ZrSn2S2Se4 (C2/m) by r2SCAN+D3(BJ) → volume 25.2 Å³/atom
YRu2GeSi (I4mm), +2% biaxial strain in the (001) plane by PET-OMat-S (machine-learned potential) → volume 17.7 Å³/atom